{"compound": "Al1 As4 In4 P1", "space_group": "Imm2, orthorhombic", "system": "+1% uniaxial strain along [100]", "method": "HSE06", "longest distance from As to its first shell of neighbours [Å]": 2.642, "mean transverse strain [%]": -0.267}
{"compound": "As1 Br1 Sr2", "space_group": "R3̄m, rhombohedral", "method": "WC", "bulk modulus [GPa]": 33}